According to B3LYP-D4/C-PCM, the solute Ga(OH)2(H2O)-OZn(OH)(H2O)2 in liquid H2O (before any attack on the bond shown by the dash, its lowest tautomer has a proton moved) has a length of the Ga–O bond to the leaving group of 1.907 Å.
According to ωB97M-V//ωB97X-D3(BJ), the reactant complex of the gas-phase abstraction Rh(cod)Cp + CH3 → Rh(cyclo[CH2CH2CHCHCH2CHCHCH])Cp + CH4 (doublet; cod: 1,5-cyclooctadiene) (remark: not checked against measurements) has an enthalpy minus the summed enthalpies of the isolated reactants, all at 298 K of -6.4 kJ/mol.